| compound | symmetry | case | functional | ω at 50% κ<sub>ph</sub> accumulation [cm^-1] | ω at 90% κ<sub>ph</sub> accumulation [cm^-1] |
|---|---|---|---|---|---|
| 15R-ZnS | - | at 600 K | r²SCAN | 50 | 105 |
| H1 Na1 O4 Se1 | P2<sub>1</sub>/c | at 300 K | r²SCAN | 41 | 113 |
| B1 Rb1 S3 | P2<sub>1</sub>/c | at 600 K | r²SCAN | 63 | 259 |
| Gd2 O6 Ti1 Zn1 | P2<sub>1</sub>/c | at 600 K | r²SCAN | 52 | 198 |
| Eu1 K4 P2 S8 | Ibam | at 300 K | r²SCAN+rVV10 | 34 | 117 |
| Ni1 O4 S1 | P2<sub>1</sub>/m | at 600 K | r²SCAN+U+rVV10 | 68 | 214 |
| K2SrCeSe4 | P2/m | at 300 K | r²SCAN+rVV10 | 57 | 121 |
| tetragonal W<sub>5</sub>Si<sub>3</sub> | - | at 300 K | r²SCAN | 74 | 169 |
| ZnFeCrO<sub>4</sub> spinel | Imma | at 600 K | r²SCAN+U | 67 | 205 |
| Cl2 Fe2 O4 Sr3 | I4/mmm | at 600 K | r²SCAN+U | 87 | 361 |
| ZnMn2O4 | I41/amd | at 300 K | r²SCAN+U | 73 | 245 |
| Pd16 S7 | I-43m | at 300 K | r²SCAN | 44 | 122 |
| Bi1 O1 P1 Sr4 | I4mm | at 300 K | r²SCAN+rVV10 | 37 | 220 |
| Sc2O2Se | P63/mmc | at 600 K | r²SCAN | 111 | 241 |
| Al1 Gd3 Mn1 S7 | P6<sub>3</sub> | at 300 K | r²SCAN | 35 | 75 |
| Gd1 O4 V1 | P4/nbm | at 600 K | r²SCAN | 78 | 404 |
| Ga1 In1 S2 | I4/mcm | at 300 K | r²SCAN | 77 | 180 |
| B2 Bi4 O9 | P2<sub>1</sub>/c | at 300 K | r²SCAN | 28 | 244 |
| Bi1 In2 Se4 | P4/nnc | at 300 K | r²SCAN+rVV10 | 23 | 78 |
| Ba1 Dy2 Mn1 O5 | Pnma | at 300 K | r²SCAN+U | 49 | 155 |
| Al1 Nb1 O4 | P2/c | at 600 K | r²SCAN | 105 | 390 |
| Li3BP2O8 | P-1 | at 300 K | r²SCAN | 69 | 258 |
| BiAuO3 | Pnma | at 300 K | r²SCAN+rVV10 | 45 | 130 |
| Fe1 La1 N2 | P3<sub>1</sub>21 | at 600 K | r²SCAN | 54 | 109 |